[r2SCAN+rVV10] Ba2PdBi6 intermetallic [No. 164]: G = 8.3 GPa, Young's modulus = 23.5 GPa, Poisson coefficient = 0.42, ρ = 9.48 g/cm^3, bulk modulus under hydrostatic loading = 47.9 GPa, elastic anisotropy (universal index) = 2.3
[r2SCAN+rVV10] Y8SiAs3Te4 [R-3m]: G = 47.3 GPa, Young's modulus = 117 GPa, Poisson coefficient = 0.23, ρ = 5.72 g/cm^3, bulk modulus under hydrostatic loading = 73.1 GPa, elastic anisotropy (universal index) = 0.86
[r²SCAN] Ca3Zn7Ga4 intermetallic [No. 12]: G = 45.2 GPa, Young's modulus = 110 GPa, Poisson coefficient = 0.21, ρ = 5.54 g/cm^3, bulk modulus under hydrostatic loading = 64.1 GPa, elastic anisotropy (universal index) = 0.43
[r²SCAN] HfZrP2S2 [No. 44]: G = 79.9 GPa, Young's modulus = 197 GPa, Poisson coefficient = 0.23, ρ = 6.12 g/cm^3, bulk modulus under hydrostatic loading = 121 GPa, elastic anisotropy (universal index) = 0.32